Crystal & Symmetry & Case & Method & Remark & Result \\
\hline
beta-Si3N4 & P63/m & Ti on Si's site, neutral, 1e20 defects/cm³, averaged over directions & HSE06 (partly with r2SCAN force constants) + T-matrix and Boltzmann transport & the same calculation in r2SCAN missed its lab check; this method makes the pure crystal's conductivity far too high; a defect's relative effect may be much too large & reduction of the lattice thermal conductivity at 300 K 47 % \\
MgO (magnesium monoxide) & - & tin incorporated on the magnesium sublattice (Sn(Mg)), neutral, defect concentration 1 × 10²⁰ cm⁻³ & HSE06 (partly with r2SCAN force constants) + T-matrix and Boltzmann transport & the same calculation in r2SCAN missed its lab check & reduction of the lattice thermal conductivity at 300 K 34 %; added thermal resistivity at 300 K 9.3 m K/kW \\
diamond-cubic Ge & Fd-3m & Ca on Ge's site, charge -2, Ca relaxed off the site, like an interstitial beside a vacancy, no free-carrier scattering, 1e20 defects/cm³ & HSE06 (partly with r2SCAN force constants) + T-matrix and Boltzmann transport & the same calculation in r2SCAN missed its lab check on dopants that give free carriers; from a small supercell, whose images affect the defect strongly & reduction of the lattice thermal conductivity at 300 K 61 %; added thermal resistivity at 300 K 23 m K/kW \\
rhombohedral ZnInGaO4 (IGZO) & #160 & chromium incorporated on the gallium sublattice (Cr(Ga)), ordered host, defect charge +1, spin moment 2 μB per defect, carrier scattering of phonons omitted, defect density 1E20/cm³, direction-averaged & HSE06 (partly with r2SCAN force constants) + T-matrix and Boltzmann transport & the same calculation in r2SCAN missed its lab check on dopants that give free carriers; the defect's scattering is probably a little low; leaves out scattering by the defect's spin or reorientation; the real, disordered material conducts heat much less well; probably a little high, from the phonon mesh & reduction of the lattice thermal conductivity at 300 K 4.1 %; added thermal resistivity at 300 K 1.7 m K/kW \\